Simulation summary

CH2CHCHC on Ru(0001); rev-vdW-DF2 (remark: this method missed its lab check); formation energy (against CH4(g) and H2(g)) 2.86 eV
SiH3SiHSiH3 on Br-covered, Si-terminated TiSi2(111) (C54 phase, Br coverage 8.8 nm⁻²), 1.36 nm² surface supercell; RPBE//rev-vdW-DF2 (remark: the same calculation in rev-vdW-DF2 missed its lab check on clean surfaces; the surface itself rearranges; the layer rearranges into a higher form than its reference, and a lower one may exist; the layer has a lower arrangement that the search missed; the search may have missed a lower arrangement of the layer; may include a further rebuilding of the surface; the layer is metastable); formation energy (against SiH4(g) and H2(g)) 1.21 eV; change in adsorption energy from the clean surface (positive if weaker) 0.96 eV
atomic N adsorbed on Rh(111) precovered with 5.0 CH3C per nm², 1.01 nm² cell; optB88-vdW//rev-vdW-DF2 (remark: the same calculation in rev-vdW-DF2 missed its lab check on clean surfaces); formation energy (against NH3(g) and H2(g)) 0.54 eV; change in adsorption energy from the clean surface (positive if weaker) 0.17 eV
CFO on W(110); rev-vdW-DF2 (remark: this method missed its lab check); formation energy (against H2O(g), CH4(g), HF(g) and H2(g)) 0.72 eV